Computed values

## EtCOOH adsorbed on bare monoclinic HfO2(-111), adsorbed without dissociation, 0.76/nm²
r2SCAN+rVV10 results
remark: at best metastable, as a reacted form is lower in r2SCAN+rVV10; a bond of the surface opens
shortest bond from adsorbate O to surface Hf: 2.03 Å
shortest bond from adsorbate C to surface O: 1.42 Å
shortest hydrogen bond (O-H···O, from the adsorbate's H to the acceptor): 1.83 Å
largest change in C-O bond length on adsorption: 0.147 Å
largest change in O-H bond length on adsorption: 0.024 Å
largest change in C-C bond length on adsorption: 0.011 Å